Computed values

DD-PBE0 gives amorphous indium zinc oxide (2:1 In:Zn) with one O replaced by F (site-averaged) (remark: a learned potential made the glass; not checked against measurements; a lower hop is often missed; one hop doesn't show how mobile it is; the sites that gave a value needn't be typical) a lowest single-jump migration energy of F (charge +1) of 1.27 eV.